{"formula": "monoclinic Zn₆Cd₄SeS₃Te₆", "sg": "Cm", "xc": "PBEsol", "formation enthalpy [eV per atom]": -0.46}
{"formula": "monoclinic Mo₅V₄", "sg": "C2/m", "xc": "PBEsol", "formation enthalpy [eV per atom]": -0.13}
{"formula": "orthorhombic PdMgSr", "sg": "Pnma", "xc": "r²SCAN+D3(BJ)-ATM", "formation enthalpy [eV per atom]": -0.54}
{"formula": "hexagonal Fr₃OI", "sg": "P6₃/mmc", "xc": "r2SCAN", "formation enthalpy [eV per atom]": -1.45}
{"formula": "monoclinic BaAs₃", "sg": "C2/m", "xc": "PBEsol", "formation enthalpy [eV per atom]": -0.64}
{"formula": "tetragonal Ru₅GeSi₄", "sg": "P4/mmm", "xc": "HSE06", "remark": "doubtful: it includes the strain energy of another functional's geometry", "formation enthalpy [eV per atom]": -0.76}
{"formula": "monoclinic Nb₂Lu₅LaO₁₄", "sg": "C2/m", "xc": "PBEsol", "formation enthalpy [eV per atom]": -3.40}
{"formula": "tetragonal Au₃Nb₂", "sg": "I4/mmm", "xc": "PBEsol", "formation enthalpy [eV per atom]": -0.17}
{"formula": "tetragonal Sn₂InY₂", "sg": "P4/mbm", "xc": "r²SCAN+D3(BJ)-ATM", "formation enthalpy [eV per atom]": -0.69}
{"formula": "orthorhombic Ag₂BaSiSe₂Te₂", "sg": "Fmm2", "xc": "rMS-RPBEl", "remark": "doubtful: it includes the strain energy of another functional's geometry", "formation enthalpy [eV per atom]": -0.64}
{"formula": "monoclinic Ta₃Zr₅C₄", "sg": "Cm", "xc": "PBEsol", "formation enthalpy [eV per atom]": -0.62}
{"formula": "orthorhombic Al₄PtCa", "sg": "Cmcm", "xc": "r²SCAN+SOC", "formation enthalpy [eV per atom]": -0.66}
{"formula": "monoclinic NbZr₂Se₆", "sg": "C2/m", "xc": "MACE-MPA-0 (machine-learned potential)", "remark": "doubtful: it includes the strain energy of another functional's geometry", "formation enthalpy [eV per atom]": -1.12}
{"formula": "tetragonal In₅Zr₄Sc", "sg": "P4/mmm", "xc": "vdW-DF3-opt2", "remark": "doubtful: it includes the strain energy of another functional's geometry", "formation enthalpy [eV per atom]": -0.37}
{"formula": "trigonal MnLiTl₂H₆", "sg": "P-3m1", "xc": "PBEsol", "formation enthalpy [eV per atom]": 0.07}
{"formula": "tetragonal ZnMgCd₂Y₄As₄O₄", "sg": "I-42m", "xc": "MS-PBEl", "remark": "doubtful: it includes the strain energy of another functional's geometry", "formation enthalpy [eV per atom]": -1.83}
{"formula": "tetragonal MoTa₄C₄", "sg": "I4/m", "xc": "r2SCAN", "formation enthalpy [eV per atom]": -0.67}
{"formula": "monoclinic Sr₄O₃F₂", "sg": "C2/m", "xc": "SevenNet-l3i5+D3(BJ) (machine-learned potential)", "formation enthalpy [eV per atom]": -3.18}
{"formula": "monoclinic SnGeSb₄Te₈", "sg": "C2/m", "xc": "rev-vdW-DF2", "formation enthalpy [eV per atom]": -0.15}
{"formula": "cubic La₃Sb", "sg": "Pm-3m", "xc": "HSE06", "remark": "doubtful: it includes the strain energy of another functional's geometry", "formation enthalpy [eV per atom]": -0.70}
{"formula": "Ga6P2As3Sb", "sg": "Cm", "xc": "r2SCAN", "formation enthalpy [eV per atom]": -0.40}
{"formula": "hexagonal FeSc₆Se₂", "sg": "P-62m", "xc": "r2SCAN", "formation enthalpy [eV per atom]": -0.78}
{"formula": "orthorhombic Al₅Co₄Ru", "sg": "Cmmm", "xc": "PBEsol", "formation enthalpy [eV per atom]": -0.63}
{"formula": "BaCo2N2", "sg": "I4/mcm", "xc": "PET-OMat-S (machine-learned potential)", "formation enthalpy [eV per atom]": -0.41}